Simulation summary

According to PBE0, La on Hf's site next to S on O's site in monoclinic HfO2 (P21/c) (remark: the host may rearrange around La_Hf–S_O(+7); La_Hf–S_O(+7) may not be converged; the host may rearrange around La_Hf(+1); the host may rearrange around S_O(+6); S_O(+6) may not be converged; a level of La_Hf–S_O may be missing) has a pairing energy (La(Hf)^+ + S(O)^6+ → (La(Hf)-S(O))^7+, > 0 is attractive) of 1.10 eV.